DFT results

When Mn on Cu's site in Cu2MoSe4 (P-42m) is calculated with r2SCAN+rVV10 with HSE06 band edges, the transition level above valence band (+1/0) is 0.18 eV and the transition level below conduction band (+1/0) is 1.17 eV.
We ran r2SCAN with HSE06 band edges on an O interstitial in Bi$_{12}$TiO$_{20}$ (I23, No. 197) (remark: further charges may be stable) and found that its transition level above valence band (+2/0) is 1.10 eV.